First-principles data

compound & symmetry & functional & result \\
\hline
K$_3$(AsF$_6$)Cl$_2$ & No. 12 & r2SCAN meta-GGA & nearest neighbours (As–F) 1.74 Å; nearest neighbours (K–F) 2.84 Å; nearest neighbours (K–Cl) 2.94 Å \\
HgC$_2$NH$_8$Br$_3$ & No. 11 & r2SCAN+rVV10 & mean electron mass 1.00 electron masses \\
ZrMnGa5 & P4/mmm & r2SCAN meta-GGA & states at the Fermi level 0.27 per eV per atom \\
Mg7Cu2Ga2 & C2/m & r2SCAN meta-GGA & colour CIELAB (L*) 92; colour CIELAB (a*) 0.00; colour CIELAB (b*) 1; colour CIELAB (C*) 1 \\
Na$_2$ScPuTe$_4$ & No. 10 & r2SCAN+rVV10 & net moment 0.00 μB per atom \\
SrMg$_2$Ge$_2$ & No. 139 & r2SCAN meta-GGA & states at the Fermi level 0.23 per eV per atom \\
KF·2H$_2$O & No. 26 & r2SCAN+rVV10 & mean Bader charge (K) 0.89 e; mean Bader charge (O) -1.28 e; mean Bader charge (H) 0.62 e; mean Bader charge (F) -0.83 e \\
BaSr$_7$MnFe$_7$O$_{24}$ & No. 160 & HSE06 hybrid DFT & theoretical gap of one spin 1.76 eV \\
TaNbO$_5$ & No. 62 & r2SCAN meta-GGA & gap slope with pressure 46.4 meV/GPa; theoretical gap slope with log volume -5.11 eV; theoretical least direct gap slope with log volume -4.75 eV; hydrostatic bulk modulus 110 GPa \\
LuPt$_2$B & No. 180 & r2SCAN meta-GGA & electrons per atom (filled shells, B 2p) 2.6; band centre from the Fermi level (filled shells, B 2p) -4.86 eV \\
EuIrSn$_2$ & No. 63 & r2SCAN meta-GGA & log moment slope with log volume 0.03; hydrostatic bulk modulus 73.2 GPa \\
C$_{28}$H$_{32}$Cl$_2$MnN$_8$O$_2$ & No. 2 & r2SCAN+rVV10 shifted to the HSE06 gap & refractive index at long wavelengths 1.68; electronic permittivity 2.84; refractive index at 589 nm 1.71; birefringence at long wavelengths 0.135; birefringence at 589 nm 0.146; Abbe number 38 \\
CsCu2Cl3 & Cmcm & r2SCAN+rVV10 & mean electron mass 0.42 electron masses \\
Rb$_2$K$_3$TlBr$_6$ & No. 12 & r2SCAN+rVV10 & electrons per atom (filled shells, Rb 4p) 6.0; band centre from the valence band top (filled shells, Rb 4p) -9.35 eV; electrons per atom (filled shells, K 3p) 6.0; band centre from the valence band top (filled shells, K 3p) -12.06 eV; electrons per atom (filled shells, Tl 6s) 1.9; band centre from the valence band top (filled shells, Tl 6s) -3.27 eV \\
Ti9InGa2 & P4/mmm & r2SCAN meta-GGA & resistivity times mean free path along worst axis 19.9 ×10⁻¹⁶ Ω m² \\
ordered Mg$_{1.5}$Zn$_{3.5}$Ag & No. 166 & r2SCAN meta-GGA & nearest neighbours (Zn–Zn) 2.54 Å; nearest neighbours (Ag–Zn) 2.69 Å; nearest neighbours (Mg–Ag) 2.97 Å; nearest neighbours (Mg–Zn) 2.97 Å \\